Crystal  Space group  System  Theory  PBEsol band gap [eV]
InAlO3  Pnma, No. 62  compare: mixture  PBEsol  2.48